Calculated properties

[r²SCAN] TaW5 (space group Cmmm): middle principal plasma frequency normalised by the highest = 1, solar absorptivity of a planar surface = 38 %, T_vis (daylight, 10 nm thick film) = 20 %, plasmonic FOM (−Re ε/Im ε) at 633 nm = 0.04, power reflection coefficient at 633 nm = 57 %, polarised reflectance contrast ΔR at 633 nm = 1 points
[r2SCAN+rVV10] tetragonal BaZnSbF (space group P4/nmm), (1 0 2) face: ionisation energy = 3.37 eV
[HSE06 with spin-orbit coupling] orthorhombic Ca3SnH2 (space group Cmcm): DOS effective mass of electrons in the n region = 0.38 m_e, calculated offset of the lowest direct gap above the band gap = 0.00 eV
[r2SCAN with independent particles and HSE06's gap, at long wavelengths] trigonal ordered GaSe0.5S0.5 (space group P3m1): zero-frequency birefringence at the independent-particle level = 0.060, independent-particle refractive index in the long-wavelength limit = 2.62
[perturbation theory (r2SCAN)] tetragonal lead orthostannate (space group P4_2/mbc): AMSET input high-frequency relative permittivity = 4.8
[r2SCAN+DMFT at 600 K with J = 0.6 eV and a fixed double counting] Fe4Pd5 (space group I4/mmm), j: 0.6, double counting: fixed, bands: r2scan, kelvin: 600: change in resistivity ρ on lowering the assumed scattering rate from Γ to Γ/10 = 5 %, DMFT power factor in the paramagnetic state at 600 K = 0.3 μW/(cm K²), electronic contribution to the thermal conductivity of the paramagnetic phase at 600 K (DMFT) = 16.3 W/m-K
[r2SCAN, with independent particles] cubic TiW2Re (space group F-43m): film extinction coefficient at 193 nm = 3.34, n_film(193 nm) = 1.38, thickness needed to block 193 nm light to OD 3 = 32 nm
[r²SCAN] InZr4N3 (space group P63/mmc): volumetric mass density = 7.36 g/cm^3, formation energy with respect to competing phases = -3 meV atom⁻¹, atomization energy per atom = 6.52 eV/atom, DOS(E_F) = 0.25 per eV per atom
[time-dependent r2SCAN] cubic LiIrAl2 (space group Fm-3m): position of the main maximum of −Im(1/ε) in TD-DFT = 19.4 eV
[r²SCAN] orthorhombic ordered Sc0.5Ga0.5N (space group Pmc2_1): calculated minimum direct band gap = 3.01 eV
[r²SCAN] monoclinic Mn2Au5 (space group C2/m), (0 0 1) face: surface energy = 1.32 J/m²
[r²SCAN] B19 MoRh (space group Pmma): bulk elastic modulus = 287 GPa
[r2SCAN+rVV10] β-indium(II) selenide (space group P6_3/mmc): ΔE_f = -0.65 eV/atom; vs expt.: InSe (phase not stated): formation enthalpy -28 kcal/mol (298 K)
[r²SCAN] tetragonal ordered Hg0.8Cd0.2Se (space group I-4m2): bulk elastic modulus = 50 GPa
[r²SCAN] Li2EuSiSe4 (space group I-42m): ΔE_f = -1.37 eV/atom
[r²SCAN] orthorhombic Co4Ir5 (space group Immm): max. atomic moment = 1.91 μB, magnetic polarization J = 0.00 T, absolute spin polarisation at the Fermi level = 0.00 %, lowest energy among non-FM spin configurations, referenced to FM = -27 meV per magnetic atom